* TaWSe₃S (space group Pm, monoclinic): LDA N(E) within ~0.4 eV of EF 0.511 states/eV per atom
* PbTiS₂Se₂ (space group P3m1, trigonal), cell parameters taken from SnTiS₂Se₂: LDA N(E) within ~0.4 eV of EF 0.489 states/eV per atom
* Pd₅PtGe₃ (space group Amm2, orthorhombic): HSE06 N(E) within ~0.4 eV of EF 0.177 states/eV per atom, Pt₂Ge–Pd₂Ge mixing energy (P-62m endmembers as reference) -19.21 meV per atom
* OsHI₆ (space group C2/m, monoclinic), P = 2 GPa: rVV10 N(E) within ~0.4 eV of EF 0.929 states/eV per atom, highest Gamma-point phonon wavenumber of the calculated cell 888.8 cm-1
* Na₃Eu₂BiS₆ (space group C2/m, monoclinic): r2SCAN N(E) within ~0.4 eV of EF 0.515 states/eV per atom, spin polarisation near the Fermi level 74.70 %, Hill shear modulus 26.34 GPa, VRH Young's modulus 65.48 GPa, largest local magnetic moment (spin contribution) 6.373 μB, NaEuS₂–NaBiS₂ mixing energy (R-3m endmembers as reference) -0.059 meV per atom
* AuNa₃ (space group I4/mmm, tetragonal): LDA N(E) within ~0.4 eV of EF 0.287 states/eV per atom
* ordered Y₂Al₀.₅Ga₀.₅Si₂ (space group C2/m, monoclinic): AM05 N(E) within ~0.4 eV of EF 0.483 states/eV per atom, Y₂AlSi₂–Y₂GaSi₂ mixing energy (Immm endmembers as reference) 1.517 meV per atom
* SrPb₂SnO (space group P4/mmm, tetragonal): PBEsol N(E) within ~0.4 eV of EF 0.256 states/eV per atom, Hill shear modulus 31.11 GPa, VRH Young's modulus 79.07 GPa, highest Gamma-point phonon wavenumber of the calculated cell 338.1 cm-1, Poisson's ratio (Voigt–Reuss–Hill average) 0.271, longitudinal wave speed cL in a polycrystal 3.419 km/s
* ordered PtSSe₀.₅Te₀.₅ (space group P1, triclinic): vdW-DF3-opt1 N(E) within ~0.4 eV of EF 0.288 states/eV per atom
* CuS (space group P6₃mc, hexagonal), under biaxial strain of +1.2% in the (0001) plane: r2SCAN+D3(BJ)-ATM N(E) within ~0.4 eV of EF 0.776 states/eV per atom, strain energy Es 1.941 meV per atom, average in-plane normal stress (+ tensile, − compressive) 1.490 GPa
* NiPtPd8Bi2 (space group C2/m), at 6 GPa: LDA N(E) within ~0.4 eV of EF 0.867 states/eV per atom
* CoNi3Si8 (space group Pm-3m), -2.25% uniaxial strain along [110]: r2SCAN N(E) within ~0.4 eV of EF 0.138 states/eV per atom, strain energy Es 4.289 meV per atom, tension-positive uniaxial stress -5.118 GPa
* HfIr3 (space group Pm-3m): HSE06 N(E) within ~0.4 eV of EF 0.522 states/eV per atom, highest Gamma-point phonon wavenumber of the calculated cell 210.3 cm-1
* Li₂RuGa₃ (space group R-3m, rhombohedral): optB88-vdW N(E) within ~0.4 eV of EF 0.339 states/eV per atom
* FeN (space group I4/mmm): HSE06 N(E) within ~0.4 eV of EF 0.219 states/eV per atom, highest Gamma-point phonon wavenumber of the calculated cell 536.4 cm-1, largest local magnetic moment (spin contribution) 3.968 μB
* Co6Zn3SiGe2 (space group Cmmm): PBEsol (remark: doubtful: it relaxed to a cell whose proportions differ from the given one's by over 8%) N(E) within ~0.4 eV of EF 0.591 states/eV per atom, Hill shear modulus 72.72 GPa, VRH Young's modulus 194.5 GPa, highest Gamma-point phonon wavenumber of the calculated cell 354.4 cm-1, Co₂ZnSi–Co₂ZnGe mixing energy (P4/mmm endmembers as reference) 9.347 meV per atom, Poisson's ratio (Voigt–Reuss–Hill average) 0.338
* ordered La₂GaAl₂Sn₀.₅Ge₀.₅ (space group Imm2, orthorhombic): LDA N(E) within ~0.4 eV of EF 0.477 states/eV per atom
* Nb₂CuAg₃ (space group P-6m2, hexagonal): r2SCAN N(E) within ~0.4 eV of EF 0.360 states/eV per atom, highest Gamma-point phonon wavenumber of the calculated cell 227.6 cm-1, NbCu₂–NbAg₂ mixing energy (P6/mmm endmembers as reference) 39.40 meV per atom
* La₃YIn₂Se₃S₃ (space group Cm, monoclinic): PBEsol N(E) within ~0.4 eV of EF 0.444 states/eV per atom, Hill shear modulus 15.00 GPa, VRH Young's modulus 41.17 GPa, Poisson's ratio (Voigt–Reuss–Hill average) 0.372, longitudinal wave speed cL in a polycrystal 3.620 km/s, speed of sound (shear waves, polycrystal) 1.633 km/s
* Al₃NPSb (space group Cm, monoclinic): PBEsol (remark: doubtful: it relaxed to a cell whose proportions differ from the given one's by over 8%) N(E) within ~0.4 eV of EF 0.191 states/eV per atom
* NbCo₅ (space group Cmmm, orthorhombic): r2SCAN N(E) within ~0.4 eV of EF 0.764 states/eV per atom, spin polarisation near the Fermi level -49.94 %, highest Gamma-point phonon wavenumber of the calculated cell 286.1 cm-1, largest local magnetic moment (spin contribution) 1.753 μB
* Ti₃ReNi₂ (space group P4/mmm, tetragonal): HSE06 N(E) within ~0.4 eV of EF 0.695 states/eV per atom, highest Gamma-point phonon wavenumber of the calculated cell 334.0 cm-1
* HfW₃Se₇Te (space group P3m1, trigonal): LDA N(E) within ~0.4 eV of EF 0.156 states/eV per atom
* Ga₇AlN₅As₃ (space group P3m1, trigonal): PBEsol N(E) within ~0.4 eV of EF 0.098 states/eV per atom, Hill shear modulus 49.78 GPa, VRH Young's modulus 130.6 GPa, stiffness matrix element C11 176.0 GPa, stiffness matrix element C12 96.09 GPa, stiffness matrix element C13 65.05 GPa
* CaZn₂AlGa (space group F222, orthorhombic): SOGGA N(E) within ~0.4 eV of EF 0.341 states/eV per atom, CaZn₂Al₂–CaZn₂Ga₂ mixing energy (I4/mmm endmembers as reference) -3.258 meV per atom
* ordered Hf₀.₅Zr₀.₅TaV₂Ge₂ (space group I4mm, tetragonal): rSCAN N(E) within ~0.4 eV of EF 0.449 states/eV per atom
* La₃Zn₂ (space group I4/mmm, tetragonal): HSE06 N(E) within ~0.4 eV of EF 0.790 states/eV per atom
* Pd₂Ni₄AgAuSn₄ (space group Immm, orthorhombic): HSE12s N(E) within ~0.4 eV of EF 0.313 states/eV per atom
* SrNbP₂O₈ (space group C2/m, monoclinic): HSE06 N(E) within ~0.4 eV of EF 0.174 states/eV per atom
* PtCoNi2Ge2 (space group P4mm): HSE06 N(E) within ~0.4 eV of EF 0.474 states/eV per atom, PtNi₃Ge₂–PtCo₃Ge₂ mixing energy (P4mm endmembers as reference) 147.9 meV per atom
* AuPdSb (space group P213): sX-LDA (remark: doubtful) N(E) within ~0.4 eV of EF 0.377 states/eV per atom
* Ta₂FeCoNi₄ (space group Cmmm, orthorhombic): BEEF-vdW N(E) within ~0.4 eV of EF 0.824 states/eV per atom, spin polarisation near the Fermi level -47.45 %, largest local magnetic moment (spin contribution) 1.807 μB, TaCoNi₂–TaFeNi₂ mixing energy (I4/mmm endmembers as reference) 4.593 meV per atom